| crystal | system | theory | remark | result |
|---|---|---|---|---|
| a free-standing (111) film of 5 cation layers cut from cubic P-43m HfO2 | with 2 × (O replaced by 2 F) on each face per 44 Å² cell | one-shot HSE06 on r2SCAN+rVV10 orbitals and geometries | not checked against measurements; the film left that phase as it relaxed, and what it became depends on the search; the k-mesh can miss a band edge | ionisation energy (mean of both faces) 10.16 eV; electron affinity (mean of both faces) 3.45 eV; theoretical band gap (counting any surface states) 6.7 eV |
| unsupported (-101) nanosheet comprising 8 cationic layers of m-ZrO2 (P21/c) | biaxial strain ε = +1.5%, bare surfaces | HSE06 on r2SCAN+rVV10 geometries | this method missed its lab check; the k-mesh can miss a band edge | ionisation energy (from the bulk band edge, mean of both faces) 7.26 eV |
| a free-standing (100) film of 6 cation layers cut from monoclinic (P21/c) Hf0.5Zr0.5O2 | Hf and Zr in alternate planes, with 2 HF taken up on each face per 27 Å² cell | one-shot HSE06 on r2SCAN+rVV10 orbitals and geometries | this method missed its lab check; sensitive to the arrangement of H; the k-mesh can miss a band edge | ionisation energy (from the bulk band edge, mean of both faces) 8.67 eV |